formula & space group & case & functional & remark & result & measured \\
\hline
HfZr3C2N2 & Cm & -0.75% biaxial strain in the (100) plane & DFT (PBE) & - & density of states within about 0.2 eV of the Fermi level 0.255 states/eV per atom; energy relative to the unstrained cell 2.299 meV/atom; mean in-plane stress, positive in tension -3.923 GPa & - \\
Co2Pt3Ni3 & Pmmm & - & DFT (PBEsol) & - & density of states within about 0.2 eV of the Fermi level 1.357 states/eV per atom; spin polarisation near the Fermi level -67.59 %; largest spin moment on one atom 1.919 μB & - \\
InAlPSb & R3m & +4.5% biaxial strain in the (0001) plane & DFT (PBE) & doubtful & density of states within about 0.2 eV of the Fermi level 0.059 states/eV per atom & - \\
Heusler Ni2MnSn & Fm-3m & -0.8% biaxial strain in the (111) plane & BLYP & - & density of states within about 0.2 eV of the Fermi level 0.651 states/eV per atom; mean Fermi velocity 4.374 10⁵ m/s; spin polarisation near the Fermi level -29.88 %; largest spin moment on one atom 3.524 μB & - \\
CoRuAl2 & P4/mmm & at 6 GPa & DFT (PBE) & - & density of states within about 0.2 eV of the Fermi level 0.518 states/eV per atom; mean Fermi velocity 4.166 10⁵ m/s & - \\
Hf3ZrCN3 & Pmm2 & -3% biaxial strain in the (001) plane, other dimensions held & DFT (PBEsol) & - & density of states within about 0.2 eV of the Fermi level 0.262 states/eV per atom; energy relative to the unstrained cell 48.37 meV/atom; mean in-plane stress, positive in tension -23.53 GPa & - \\
germanium(II) sulfide & P6_3/mmc & - & r2SCAN+rVV10 & - & density of states within about 0.2 eV of the Fermi level 0.125 states/eV per atom; energy relative to the Pnma structure 198.1 meV/atom & - \\
body-centered cubic nickel & - & - & LDA (VWN) & - & density of states within about 0.2 eV of the Fermi level 1.863 states/eV per atom; mean Fermi velocity 2.554 10⁵ m/s; spin polarisation near the Fermi level -45.07 %; largest spin moment on one atom 0.458 μB & Ni (fcc, Fm-3m): ordered moment 0.6 μB (for Ni, 0 K, neutron diffraction) \\
RuO2 & P42/mnm & - & WC & - & density of states within about 0.2 eV of the Fermi level 0.573 states/eV per atom & - \\
Hf2Ti3N5 & C2/m & -2.4% biaxial strain in the (001) plane & DFT (r2SCAN) & - & density of states within about 0.2 eV of the Fermi level 0.377 states/eV per atom & - \\
Ta2VN3 & P-6 & -2.25% biaxial strain in the (0001) plane, other dimensions held & DFT (PBE) & doubtful & density of states within about 0.2 eV of the Fermi level 0.181 states/eV per atom & - \\
TaNbN2 & C2/m & +3% biaxial strain in the (001) plane, other dimensions held & DFT (LDA) & - & density of states within about 0.2 eV of the Fermi level 0.204 states/eV per atom & - \\
TiNiSi4 & Amm2 & at 8 GPa & DFT (LDA) & - & density of states within about 0.2 eV of the Fermi level 0.559 states/eV per atom & - \\
InP & I4/mcm & - & DFT (r2SCAN) & - & density of states within about 0.2 eV of the Fermi level 0.487 states/eV per atom & - \\
ZrTiGe2 & P-6m2 & started as P3m1 & vdW-DF-cx & - & density of states within about 0.2 eV of the Fermi level 0.227 states/eV per atom; energy relative to the P-6m2 structure 0.31 meV/atom & - \\
Fe5Co3Pd2 & P4/mmm & - & WC & - & density of states within about 0.2 eV of the Fermi level 0.664 states/eV per atom; spin polarisation near the Fermi level -56.30 %; largest spin moment on one atom 2.841 μB & - \\
Ta6AuCu & Pm-3 & - & DFT (PBEsol) & - & density of states within about 0.2 eV of the Fermi level 1.393 states/eV per atom & - \\
AlB3N2P2 & P3m1 & -2.4% biaxial strain in the (0001) plane & DFT (r2SCAN) & - & density of states within about 0.2 eV of the Fermi level 0.160 states/eV per atom & - \\
Al4As3N & P-43m & on the lattice of Ga4As3N & DFT (PBEsol) & doubtful & density of states within about 0.2 eV of the Fermi level 0.045 states/eV per atom & - \\
NaGaSeTe & R3m & on the lattice of InGaSeTe & r2SCAN+D3(BJ) & - & density of states within about 0.2 eV of the Fermi level 0.636 states/eV per atom; mean Fermi velocity 2.322 10⁵ m/s & - \\
Mn6InGaC2 & P4/mmm & -1.5% biaxial strain in the (001) plane & TPSS & - & density of states within about 0.2 eV of the Fermi level 0.614 states/eV per atom; spin polarisation near the Fermi level -49.24 %; largest spin moment on one atom 2.742 μB & - \\
AlB2-type vanadium diboride & P6/mmm & - & rSCAN & - & density of states within about 0.2 eV of the Fermi level 0.384 states/eV per atom; mean Fermi velocity 5.030 10⁵ m/s & - \\
MoFe2B4 & Immm & -1.5% uniaxial strain along [010], other dimensions held & DFT (PBEsol) & - & density of states within about 0.2 eV of the Fermi level 0.545 states/eV per atom; spin polarisation near the Fermi level -64.62 %; largest spin moment on one atom 0.729 μB; energy relative to the unstrained cell 3.032 meV/atom; uniaxial stress, positive in tension -7.337 GPa & - \\
GeSe & P63/mmc & - & DFT (r2SCAN) & - & density of states within about 0.2 eV of the Fermi level 0.126 states/eV per atom & - \\